Computed values

- rhombohedral ordered Ga₀.₆Al₀.₄P (space group R3m): DFT-r2SCAN volume 20 Å³ per atom
- monoclinic ordered Mg₀.₅Cd₀.₂₅Zn₀.₂₅Te (space group Cm), -1.5% uniaxial strain along [010]: DFT-PBEsol static dielectric constant 10